| Formula | Space group | Case | Method | Remark | Result |
|---|---|---|---|---|---|
| Ti6BSi2 | #189 | biaxially strained by +3% in the (0001) plane, cell otherwise fixed | PBEsol | - | mean density of states in a window of roughly ±0.2 eV centred on E_F 0.656 states/eV per atom |
| VMoSe4 | #65 | - | vdW-DF | - | mean density of states in a window of roughly ±0.2 eV centred on E_F 0.900 states/eV per atom; spin polarization around the Fermi energy 9.98 %; maximum local spin moment 0.850 μB |
| NbTa2Si6 | #21 | biaxially strained by +3% in the (001) plane, cell otherwise fixed | LDA | - | mean density of states in a window of roughly ±0.2 eV centred on E_F 0.357 states/eV per atom |
| cubic Laves phase Ir2La | - | - | LDA | doubtful | mean density of states in a window of roughly ±0.2 eV centred on E_F 0.556 states/eV per atom |
| Si2GeSn | #160 | - | PBEsol | - | mean density of states in a window of roughly ±0.2 eV centred on E_F 0.061 states/eV per atom |
| Bi2GaIn | #156 | at the lattice parameters of InGaSb2 | LDA | - | mean density of states in a window of roughly ±0.2 eV centred on E_F 0.094 states/eV per atom |
| bcc Sr | - | - | LAK | - | mean density of states in a window of roughly ±0.2 eV centred on E_F 1.665 states/eV per atom; average band velocity magnitude at E_F 3.135 10⁵ m/s |
| Au5Al | R32 | - | PBEsol | - | mean density of states in a window of roughly ±0.2 eV centred on E_F 0.330 states/eV per atom |